Calculated properties

F-terminated amorphous HfO2 (6.7 F nm⁻²), tricarbonyl(trimethylenemethane)ruthenium adsorbed, in-plane cell area 1.19 nm², pressure of the gas 10 Pa / transition-state theory on rev-vdW-DF2//r2SCAN+rVV10 (remark: not checked against measurements; one patch of a glass that a learned potential made; the slab has a lower form) / log10 of the fractional coverage of physisorbed or chemisorbed intact molecules in equilibrium with the gas at 250 °C, not counting reactions: -6.9
pristine W(110), tetrakis(dimethylamido)hafnium adsorbed on a full inhibitor layer of CF3C2H4SH (bound by CF3C2H4SH → C3H4SF3* + ½ H2; 6.1 per nm²), less one molecule per cell,, in-plane cell area 1.48 nm², pressure of the gas 10 Pa / transition-state theory on optB88-vdW//r2SCAN+rVV10 (remark: not checked against measurements; the reference layer relaxed to a lower form; with estimated vibrations) / log10 of the fractional coverage of physisorbed or chemisorbed intact molecules in equilibrium with the gas at 250 °C, not counting reactions: -8.1
a-SiO2 (4.1 OH/nm²), tetrakis(dimethylamido)hafnium adsorbed on a full inhibitor layer of (dimethylamino)dimethyl(octyl)silane (bound by SiMe2(nOct)(NMe2) + H* → SiC10H23* + C2H7N; 2.8 per nm²), in-plane cell area 1.45 nm², pressure of the gas 10 Pa / transition-state theory on r2SCAN+rVV10 (remark: not checked against measurements; one patch of a glass that a learned potential made; the slab has a lower form; with estimated vibrations) / log10 of the fractional coverage of physisorbed or chemisorbed intact molecules in equilibrium with the gas at 250 °C, not counting reactions: -6.2
bare TiN(100), dimethylbis(methylcyclopentadienyl)hafnium adsorbed, 1.78 nm² cell, gas at 10 Pa / transition-state theory on optB88-vdW//r2SCAN+rVV10 (remark: not checked against measurements) / log10 of the fractional coverage of physisorbed or chemisorbed intact molecules in equilibrium with the gas at 250 °C, not counting reactions: -3.3